vdW-DF3-opt1 gives Cu1 Pt4 Rh1 Ti6 [No. 139] a volume of 14.7 Å³ per atom.

r²SCAN predicts that a substitutional W impurity at the Sr site (W_Sr) (site 1 of 2) in Li1 O9 Ru2 Sr3 [No. 147] (1 of 9 replaced) has a density of states within about 0.4 eV of the Fermi level of 0.480 states/eV per atom.

LDA gives S7 Se1 Ta4 [No. 160] (remark: doubtful: it includes the strain energy of another functional's geometry) a formation energy of -1.15 eV per atom.

HSE03 predicts that Pd4 Pt6 Si5 [No. 5] has a density of states within about 0.4 eV of the Fermi level of 0.274 states/eV per atom.

LDA predicts that As1 Bi1 Ca2 Cd1 (010) [No. 36] (film thickness 8.1 Å) has an ionization energy of 3.05 eV.

PBEsol+DMFT gives Mg2 Rh2 Sr1 [No. 127] a theoretical band gap of 0.00 eV.

r²SCAN gives Al1 Ba3 N3 (11-20) [No. 176] (film thickness 8.0 Å) a theoretical band gap of 0.00 eV.

MS0 gives a neutral Sr vacancy (V_Sr) in H4 Pt1 Sr2 [No. 139] (relative to the pure elements, supercell of 35 atoms) (remark: doubtful: it includes the strain energy of another functional's geometry) a formation energy of 5.92 eV.

r2SCAN+SOC predicts that a substitutional Sb impurity at the Se site (Sb_Se) in tricobalt tetraselenide [No. 141] (1 of 16 replaced) (remark: doubtful: it includes the strain energy of another functional's geometry) has a substitution energy of 1.00 eV.

r²SCAN predicts that Co3 Si1 (001) [No. 63] (film thickness 3.6 Å) has a surface energy of 2.26 J/m².

PET-OMat-S (machine-learned potential) predicts that Co3 Cu3 Ni1 [No. 44] has a lowest optical phonon at the zone centre (negative if imaginary) of 78.59 cm⁻¹.

PBEsol predicts that Au2 Ge1 Sb1 [No. 166] has a lowest optical phonon at the zone centre (negative if imaginary) of 84.54 cm⁻¹.

r²SCAN gives Ag6 Pd2 Pt1 [No. 12] a volume of 16.4 Å³ per atom.

PBEsol predicts that Co1 Ni5 [No. 65] has a lowest optical phonon at the zone centre (negative if imaginary) of 193.6 cm⁻¹.

PET-OMat-S+D3(BJ) (machine-learned potential) gives Y2HoCs3Se6 [C2/m] a formation energy of -1.77 eV per atom.

vdW-DF3-opt2 predicts that In1 Ti3 (111) [No. 221] (film thickness 4.7 Å) (remark: doubtful: it includes the strain energy of another functional's geometry) has a surface energy of 1.80 J/m².

PBEsol predicts that Zr2NbIn [P4/mmm] has a bulk modulus of 115 GPa.

MS1 predicts that an isolated sheet of Nb1 S3 Se1 W1 [No. 11] (2-layer-thick film) has a density of states within about 0.2 eV of the Fermi level of 0.404 states/eV per atom.

HSE06 predicts that the (001) surface of CrPd4 [I4/m] (7.7 Å film) (remark: not the ground state) has a work function of 4.75 eV.

r²SCAN gives a substitutional Sb impurity at the As site (Sb_As) (site 1 of 2) in a sheet of As3 Se4 (1 of 12 replaced) a work function of 4.53 eV.

LDA predicts that an isolated sheet of I6 Li2 Te1 [No. 148] (layer count 1) has an electron affinity of 4.46 eV.

PBEsol+DMFT predicts that a substitutional Bi impurity at the Cu site (Bi_Cu) in Cr2 Cu1 Te4 [No. 141] (1 of 4 replaced) has a largest lasting moment of a d shell in the paramagnet of 3.409 μB and a largest instantaneous moment of a d shell of 3.620 μB.

HSE06 predicts that Ag1 Fr1 Li2 S2 [No. 12] has an onset of strong absorption (10 per μm) of 4.184 eV, a reflectance at 589 nm of 8.859 %, a refractive index at 589 nm of 1.847, an extinction coefficient at 589 nm of 0.000, a refractive index at 193 nm of 1.455 and an extinction coefficient at 193 nm of 1.158.

HSE06 gives the (11-20) surface of Hf3N [P6322] (5.5 Å film) a work function of 3.38 eV.